Calculated properties

Compound  Space group  System  Theory  Remark  Result  expt.
magnesium metastannate (MgSnO<sub>3</sub>)  No. 12  -  HSE06  -  calculated E<sub>g</sub> 3.92 eV  MgSnO3 (phase not stated): optical gap = 3.38 eV (film, direct allowed, spray-deposited from 1:1 Mg:Sn solution, annealed at 500 C, Tauc plot)
Ge3C  P3m1  -  PBEsol  -  near-Fermi-level density of states (DOS, window half-width ≈ 0.2 eV) 0.188 states/eV per atom; ⟨v<sub>F</sub>⟩ 4.813 10⁵ m/s; Hill shear modulus 47.48 GPa; modulus of elasticity (Hill average) 121.8 GPa; elastic modulus C<sub>11</sub> 137.8 GPa; elastic modulus C<sub>12</sub> 62.66 GPa  -
AlLa2Y  P4mm  -  r²SCAN  -  ρλ perpendicular to the c-axis 13.90 10⁻¹⁶ Ω m²; ρλ product along [001] 22.66 10⁻¹⁶ Ω m²  -
Ti<sub>3</sub>MoRu<sub>2</sub>  No. 65  -  PET-OMat-S (machine-learned potential)  without LO-TO splitting  highest optical phonon frequency at Γ 273 cm⁻¹  -
La4GaPS2  P2/m, no. 10  lattice parameters set to Y4GaPS2 values  HSE06  -  near-Fermi-level density of states (DOS, window half-width ≈ 0.2 eV) 0.267 states/eV per atom  -
Ru3Co2Al5  P2/m  -  r²SCAN+rVV10  -  mean atomic volume 12.5 Å^3/atom  -
In2AlN3  P-3m1  -1.6% biaxial strain in the (0001) plane  r²SCAN0  -  calculated E<sub>g</sub> 3.47 eV  -
TiRhAu  No. 15  on the lattice of TiRhCu  PBEsol  without LO-TO splitting  highest optical phonon frequency at Γ 302 cm⁻¹  -
Na<sub>4</sub>Ag<sub>2</sub>Br<sub>3</sub>Cl<sub>3</sub>  No. 38  -  PBEsol  -  ΔE<sub>f</sub> -1.30 eV per atom  -
VTa2Mo  P4/mmm  -  N12  -  mean atomic volume 15.9 Å^3/atom  -
AgIn<sub>2</sub>PS<sub>2</sub>  No. 119  -  SCAN  -  calculated minimum vertical band gap 0.509 eV  -
Pt<sub>3</sub>Ni<sub>2</sub>In  No. 123  -  PET-OMat-S (machine-learned potential)  -  Hill shear modulus 39.40 GPa; modulus of elasticity (Hill average) 110.4 GPa; elastic modulus C<sub>11</sub> 209.5 GPa; elastic modulus C<sub>12</sub> 166.6 GPa; elastic modulus C<sub>13</sub> 180.6 GPa; elastic modulus C<sub>33</sub> 200.6 GPa  -